Computed values

crystal & symmetry & case & functional & remark & result \\
\hline
bcc Fe & No. 229 & (001)-plane biaxial strain: +2% & DFT-PBE & doubtful & E(ε) − E(0) 7.128 meV atom⁻¹ \\
WIrCoNi & No. 47 & - & DFT-PBEsol & - & enthalpy of formation -0.12 eV/atom \\
ZrSSe & No. 156 & - & r²SCAN+D3(BJ) & - & reciprocal of the direction-averaged inverse hole effective mass 0.398 mₑ; isotropic shear modulus μ (Hill approximation) 24.71 GPa; Young's modulus E in the Hill approximation 60.40 GPa; elastic modulus C$_{11}$ 129.7 GPa; elastic modulus C$_{12}$ 26.61 GPa \\
AgAlSi$_2$N$_4$ & No. 82 & - & DFT-PBE & - & atomic volume 10.7 Å³/atom \\
orthorhombic PtSi & Pnma & +1% biaxial strain in the (001) plane & DFT-PBEsol & without LO-TO splitting & highest optical phonon frequency at Γ 402 1/cm \\
BaSr2MgGe2O8 & P-3m1 & -3% biaxial strain in the (0001) plane & DFT-PBE & - & atomic volume 13.7 Å³/atom \\
ZrNb$_2$V$_3$N$_6$ & No. 156 & [0001] axis strained uniaxially by +1% & PET-OMAD-S (machine-learned potential) & - & atomic volume 9.7 Å³/atom \\
Cd5Al3 & Amm2 & -1.5% biaxial strain in the (001) plane, other dimensions held & optB86b-vdW & - & N(E) within ~0.2 eV of E$_F$ 0.351 states/eV per atom \\
In$_4$TeSe$_2$S & No. 156 & - & PBE+D3(BJ) & - & enthalpy of formation -0.43 eV/atom \\
Sr$_3$Nb$_2$SnO$_9$ & No. 123 & - & DFT-PBE & - & N(E) within ~0.4 eV of E$_F$ 0.199 states/eV per atom \\
Bi2TeSe & R-3m & - & DFT-PBEsol & doubtful & mean Fermi velocity ⟨v$_F$⟩ 9.713 10⁵ m/s \\
Pb$_2$ZrTiO$_6$ & No. 123 & at 2.5 GPa & LAK & doubtful & reciprocal of the direction-averaged inverse hole effective mass 0.510 mₑ \\